First-principles data

When a (101)-oriented surface of V2Sn (#139) (thickness t = 15.2 Å) is calculated with HSE12, the calculated VBM–CBM gap is 0.00 eV.
We ran HSE on a (100)-oriented surface of MnFe2Ni (#139) (thickness t = 6.9 Å) and found that its magnetic moment is 2.66 μB per atom.
When a substitutional Si impurity at the Sb site in half-Heusler MnRhSb (1/8 substitution) is calculated with PBEsol+DMFT, the maximum long-time d-shell magnetic moment in the paramagnetic phase is 3.901 μB and the largest instantaneous d-shell magnetic moment is 3.996 μB.
When a (010)-oriented surface of RhGeO4 (#65) (thickness t = 12.6 Å) is calculated with GGA-PBEsol, the mean density of states in a window of roughly ±0.2 eV centred on E_F is 0.511 states/eV per atom.
We ran BEEF-vdW on the (110) surface of Ti2NiAu (P4mm) (4.5 Å film) and found that its mean density of states in a window of roughly ±0.2 eV centred on E_F is 0.978 states/eV per atom.
We ran r²SCAN on a (100)-oriented surface of SnGe2 (#12) (slab thickness 6.3 Å, H-passivated) and found that its ionisation energy is 4.78 eV.
We ran HSE on As substituting for S in MnHgC4N4S4 (I-4) (1 in 8) (remark: doubtful) and found that its calculated max. energy gap near E_F is 1.884 eV.
We ran MS2 on a neutral C interstitial in Nb6C5N (P-31m) (36-atom cell, from the pure elements) (remark: doubtful: it includes the strain energy of another functional's geometry) and found that its formation enthalpy is 4.06 eV.